First-principles data

Calculations on Ba5Ga5Si in P-6m2 with PET-OMAD-S (machine-learned potential) yield a heat of formation of -0.43 eV/atom.

Calculations on Co3Al4 in I4/mmm (+0.75% biaxial strain in the (001) plane) with rVV10 yield a calculated band gap of 0.00 eV.

Calculations on VCr2 in P21/m (lattice parameters set to VMo2 values) with DFT (PBEsol) yield a calculated band gap of 0.00 eV.

Calculations on Li7TaO6 in R3 with r2SCAN meta-GGA (remark: doubtful: two programs disagree under PBEsol) yield an average electron effective mass of 2.67 m_0.